Simulation summary

Crystal & Symmetry & Case & Method & ⟨d$_{NN}$⟩ [angstrom] & Lu-site bond length averaged over the 6 nearest neighbours [angstrom] \\
\hline
rhombohedral lutetium yttrium aluminum oxide Lu$_2$YAlO$_6$ & R$\bar{3}$ & on the lattice of La2YAlO6 & r²SCAN & 2.063 & 2.286 \\